formula & space group & case & theory & remark & ⁶⁷Zn quadrupolar coupling constant C$_{Q}$ [MHz] & quadrupolar asymmetry parameter η$_{Q}$ & Voronoi spin population of the atom [electrons] & integrated s spin density inside the atomic PAW sphere [electrons] & PAW-sphere p spin population of the atom [electrons] & d-orbital spin population in the atom's PAW sphere [electrons] \\
\hline
wurtzite ZnO & P6$_{3}$mc, No. 186 & Li incorporated on the Zn sublattice next to S incorporated on the O sublattice, charge 0, spin 1/2, about Cs symmetry, nucleus: Zn with 3 O at 1.94 to 1.95 Å and 1 S at 2.28 Å, 2.28 Å from the atom with the most spin, mean of 2 alike & HSE06 & this charge is never the stable one & 17.6 & 0.46 & 0.013 & -0.003 & -0.001 & 0.013 \\